With transition-state theory on rev-vdW-DF2//r2SCAN+rVV10 (no better than guessing on published processes), we obtain for the initial uptake of bis(hexafluoroacetylacetonato)copper with no inhibitor on pair of bare Ru(0001) and, as its reference, amorphous SiO₂ with 4.1 OH/nm² (precursor gas at 10 Pa) (remark: this method missed its lab check on sticking probabilities; first steps on ideal surfaces, not a film's selectivity; one patch of a glass that a learned potential made; the slab has a lower form; this approach missed its lab check on selectivity; uptake on Ru(0001) may be too high) a log10(R_Ru(0001)/R_SiO₂) for uptake at 150 °C of 4.7, a log10(R_Ru(0001)/R_SiO₂) for uptake at 250 °C of 5.0 and a log10(R_Ru(0001)/R_SiO₂) for uptake at 350 °C of 5.1.